* BiSc2RuO8 [Cmmm]: DFT (r2SCAN) mean on site force constant (Bi) 371 N/m, mean on site force constant (Sc) 214 N/m, mean on site force constant (Ru) 586 N/m, mean on site force constant (O) 191 N/m
* TaMnFeSn [F-43m]: DFT (r2SCAN) mean on site force constant (Ta) 166 N/m, mean on site force constant (Mn) 151 N/m, mean on site force constant (Fe) 126 N/m, mean on site force constant (Sn) 179 N/m